[HSEsol+SOC] ordered Si1.5Ge0.5C (#44): volume = 12.9 Å³ per atom
[GGA-PBEsol] Al3CN2Ti6 (#12): incompressibility = 152 GPa
[HSE06+D3(BJ)] N4Y5 (#166): average DOS within approximately ±0.2 eV of the Fermi level = 0.252 states/eV per atom
[GGA-PBEsol] ordered CdS0.25Se0.75 (#160): E_f = -0.58 eV/atom
[HSE] titanium monosilicide (#63): average DOS within approximately ±0.2 eV of the Fermi level = 0.261 states/eV per atom, mean carrier speed at the Fermi energy = 3.926 10⁵ m/s
[LDA] VRuPt2 (P4/mmm): net magnetic moment μ = 0.05 Bohr magnetons per atom
[vdW-DF3-opt2] AlBiGaP (#156), on the lattice of GaAlPSb: average DOS within approximately ±0.2 eV of the Fermi level = 0.156 states/eV per atom, mean carrier speed at the Fermi energy = 3.308 10⁵ m/s
[rVV10] ReSeTe3Ti (#156) (remark: doubtful): net magnetic moment μ = 0.03 Bohr magnetons per atom